Calculated properties

Rb3Y2CrO6 [C2/m] by DFT (r2SCAN) => density 5.15 g/cc, E_compound − E_competing phases 66 meV/atom, cohesive energy per atom 5.18 eV per atom
K2MgCrCl6 [I4/mmm] by r²SCAN+U+rVV10 => density 2.50 g/cc
Tl3BS3 [P21/m] by r²SCAN+rVV10 => density 6.92 g/cc, E_compound − E_competing phases -13 meV/atom, cohesive energy per atom 3.74 eV per atom
1T-ZrS2 by optB86b-vdW => density 3.83 g/cc, E_compound − E_competing phases -40 meV/atom; vs expt.: density 3.87 g/cm³ (C6 (CdI2 type), 298 K)